(0001) trigonal Co1 Cu2 Ni3 surface (P-3m1, no. 164), 12.2-Å-thick slab by r2SCAN → theoretical band gap 0.0 eV
(110) tetragonal C3 Hf2 Zr1 surface (I4/mmm, no. 139), 9.3-Å-thick slab by HSE06 → theoretical band gap 0.0 eV
(11-20) hexagonal Al1 As1 C2 Nb4 surface (P-6m2, no. 187), 8.0-Å-thick slab by r2SCAN → theoretical band gap 0.0 eV
monoclinic Cl4 Er1 Na1 (P2/c, no. 13) by HISS → theoretical band gap 5.8 eV
alpha-germanium selenide (Pnma, no. 62) by PBE0 → theoretical band gap 2.2 eV [experiment: band gap 1.08 eV (indirect)]
(010) monoclinic Ba1 Cu1 Sc1 Se3 surface (P2$_1$/m, no. 11), 4.0-Å-thick slab by HSE06 → theoretical band gap 3.1 eV
(11-20) hexagonal P1 Pd1 Sr1 surface (P6$_3$/mmc, no. 194), 10.2-Å-thick slab by HSE06 → theoretical band gap 0.0 eV
TiRu3Al2 (P4/mmm) by HSE06 → theoretical band gap 0.0 eV
(001) orthorhombic Al2 As2 Ga1 P1 surface (Immm, no. 71), 5.7-Å-thick slab by HSE06 → theoretical band gap 0.0 eV
Au3Ag4 (Immm), (010) surface, 6.1 Å film by HSE06 → theoretical band gap 0.0 eV
MgRhIn2 (Cmcm), (001) surface, 4.2 Å film by HSEsol → theoretical band gap 0.0 eV
S1 Sc2 Si1, (11-20)-oriented film, slab thickness ca. 7 Å, Miller indices {110} in the underlying cubic lattice, Y substitution at the outermost Sc positions by HSEsol+SOC → theoretical band gap 0.0 eV